DFT results

Task: estimate the PET-MAD-S 1.6 (machine-learned potential) result for NbAs (I4_1md).
Answer: lowest optical phonon at the zone centre (negative if imaginary) 146.9 cm⁻¹

Task: estimate the r²SCAN result for K2HfCl2I4 (C2/m) (+1.2% uniaxial strain along [001]).
Answer: mean electronic relative permittivity 3.475 and long-wavelength refractive index (mean over directions) 1.864

Task: estimate the PET-MAD-S 1.6 (machine-learned potential) result for InGa3AlAs2Sb3 (Cm).
Answer: lowest optical phonon at the zone centre (negative if imaginary) 43.72 cm⁻¹

Q: What does r²SCAN give for Ir4Bi3SbP4 (P1)?
A: The energy of formation is -0.48 eV/atom.

Q: What does LDA give for Ga4AlP4Sb (Imm2) (-3% biaxial strain in the (001) plane)?
A: The energy relative to the unstrained cell is 16.86 meV/atom and the mean in-plane stress, positive in tension is -4.415 GPa.

Q: What does GGA-PBEsol give for SrHfO3 (Cmcm)?
A: The volume is 13.3 Å³/atom.

Q: What does HSE give for TaRh2Zn (P4/mmm)?
A: The computed band gap is 0.00 eV.

Task: estimate the GGA-PBEsol result for TaVN (P31m).
Answer: volume 11.7 Å³/atom

Task: estimate the PBEsol+D3 result for RbKCaSnO4 (P2/m) (+1.5% biaxial strain in the (001) plane).
Answer: volume 15.3 Å³/atom

Task: estimate the SCAN result for A15 V3Pd (Pm-3n).
Answer: density of states within about 0.4 eV of the Fermi level 1.208 states/eV per atom

Q: What does r²SCAN+rVV10 give for Zr3Co4Ge4 (Immm) (-2.4% biaxial strain in the (001) plane)?
A: The volume is 14.2 Å³/atom.

Q: What does PBEsol+D3(BJ) give for BaZnAsI (R-3m)?
A: The computed smallest direct gap is 0.517 eV.

Q: What does r²SCAN give for BaV2PdO8 (P-3) (-2% biaxial strain in the (11-20) plane)?
A: The static permittivity is 11.1.

Task: estimate the r²SCAN result for chalcopyrite AgGaSe2.
Answer: density 5.604 g/cm³, mean distance to the nearest neighbour 2.480 Å, lattice constant a 6.009 Å, lattice constant c 11.02 Å and mean distance from the Se site to its 4 nearest neighbours 2.536 Å
Experiment gives it a density of 5.76 g/cm³ and a = 5.985, c = 10.9 Å (chalcopyrite, 298 K).

Task: estimate the BEEF-vdW result for MoRu2Si (P4/mmm).
Answer: energy of formation -0.36 eV/atom

Task: estimate the PET-OMat-S (machine-learned potential) result for HfAl7 (Fm-3m).
Answer: energy of formation -0.17 eV/atom